α-cristobalite SiO₂(101) with 4.9 Q³ silanols/nm², Si atom (in C3H11HfO3Si; bonded to O and 3 C) of the adsorbed product of the step Hf-O-H* + SiMe3(NMe2) → Hf-O-SiMe3* + HNMe2 (earlier: HfCl4 binds at O-H and loses Cl as HCl, then H2O replaces the grafted group's Cl with OH, releasing HCl (three times)), θ = 0.61 nm⁻²; PBEsol ΔSCF on r²SCAN+rVV10 geometries (remark: its lab check passed, but had no case like this; the product may have lower forms); core-level Si 2p3/2 binding energy (from the vacuum level of the adsorbate-free surface, calibrated to one measured line): 106.09 eV; core-level Si 2p3/2 binding-energy shift (relative to the substrate's own line): -2.31 eV
adsorbate-free Si(100) with buckled Si-Si dimers in a p(2×2) arrangement, surface Si atom (bonded to 3 Si, and to C of the adsorbate; 0.4 Å below the adsorbate-free surface's top heavy atom; one of 4 alike) beside intact adsorbed hexafluorobutadiene, θ = 0.85 nm⁻²; PBEsol ΔSCF on r²SCAN+rVV10 geometries (remark: its lab check passed, but had no case like this); core-level Si 2p3/2 binding energy (from the vacuum level of the adsorbate-free surface, calibrated to one measured line): 104.34 eV; core-level Si 2p3/2 binding-energy shift (relative to the substrate's own line): 0.00 eV
adsorbate-free (111) surface of CoSi₂ with Si/Co/Si as its top three atomic layers, surface Si atom (bonded to 3 Co and 3 Si, and to N of the adsorbate; 0.1 Å below the adsorbate-free surface's top heavy atom) beside intact adsorbed MeNH2, θ = 0.91 nm⁻²; PBEsol ΔSCF on r²SCAN+rVV10 geometries (remark: its lab check passed, but had no case like this); core-level Si 2p3/2 binding energy (from the Fermi level, calibrated to one measured line): 99.66 eV; core-level Si 2p3/2 binding-energy shift (relative to the substrate's own line): 0.08 eV
bare (1̄11) surface of monoclinic HfO₂, Si atom (bonded to 2 N and 2 C) of intact adsorbed SiMe2(NMe2)2, θ = 0.76 nm⁻²; HSE06 ΔSCF on r²SCAN+rVV10 geometries (remark: its lab check passed, but had no case like this; at best metastable, as a reacted form is lower); core-level Si 2p3/2 binding energy (from the vacuum level of the adsorbate-free surface, calibrated to one measured line): 106.82 eV
bare NiSi(010), in the setting Pnma, whose b is the shortest axis, surface Si atom (bonded to 4 Ni and Si, and to I of the adsorbate; 0.1 Å above the adsorbate-free surface's top heavy atom) beside reacted HI (split into I (on Si) and H (on Si)), coverage 0.89 per nm²; PBEsol ΔSCF on r²SCAN+rVV10 geometries (remark: its lab check passed, but had no case like this; the thin slab distorts; the surface is metastable, as it has a lower form; other products may be lower); core-level Si 2p3/2 binding energy (from the Fermi level, calibrated to one measured line): 99.83 eV; core-level Si 2p3/2 binding-energy shift (relative to the substrate's own line): 0.06 eV
bare alpha-Al₂O₃ (0001), Si atom (bonded to 3 Cl and Si; one of 2 alike) of intact adsorbed Si2Cl6, θ = 0.73 nm⁻²; HSE06 ΔSCF on r²SCAN+rVV10 geometries (remark: its lab check passed, but had no case like this; at best metastable, as a reacted form is lower); core-level Si 2p3/2 binding energy (from the vacuum level of the adsorbate-free surface, calibrated to one measured line): 109.33 eV
pristine copper (111) substrate, Si atom (in ISi; bonded to I, and to 3 Cu of the surface) of reacted SiI4 (split into ISi (on Cu) and 3 × I (on Cu)), θ = 1.14 nm⁻²; RPBE ΔSCF on r²SCAN+rVV10 geometries (remark: its lab check passed, but had no case like this; other products may be lower); core-level Si 2p3/2 binding energy (from the Fermi level, calibrated to one measured line): 99.43 eV
Si₃N₄(0001) (β phase, NH₂: 6.0 nm⁻², NH: 6.0 nm⁻²), Si atom (in F2Si; bonded to 2 F, and to N and Si of the surface) of reacted SiF2 (turned into F2H2NSi (with NH2 from the slab, on Si)), θ = 0.67 nm⁻²; HSE06 ΔSCF on r²SCAN+rVV10 geometries (remark: its lab check passed, but had no case like this; other products may be lower); core-level Si 2p3/2 binding energy (from the vacuum level of the adsorbate-free surface, calibrated to one measured line): 106.08 eV; core-level Si 2p3/2 binding-energy shift (relative to the substrate's own line): 1.40 eV